First-principles data

Crystal & Case & Theory & Result \\
\hline
gaseous AuCl(NH3) & - & PBE0-D3(BJ) & Au-Cl distance (centre to ligand) 2.224 Å; Au-N distance (centre to ligand) 2.073 Å; intrinsic atomic orbital charge on the central Au 0.34 e; Bader charge on the central Au 0.27 e \\
gaseous AuCl(PF3)⁺ & doublet, cation of: chloro(trifluorophosphine)gold & ωB97X-D3(BJ) & Au-Cl distance 2.294 Å; Au-P distance 2.265 Å; Cl-Au-P angle 178 degrees \\
gaseous AuCl(PH3) & name: chloro(phosphine)gold & ωB97X-D3(BJ) & Au-Cl distance 2.264 Å; Au-P distance 2.221 Å; Cl-Au-P angle 180 degrees \\
gaseous AuCl(CNMe) & name: chloro(methyl isocyanide)gold & ωB97X-D3(BJ) & Au-Cl distance 2.253 Å; Au-C distance (center to ligand) 1.935 Å; C-Au-Cl angle 180 degrees \\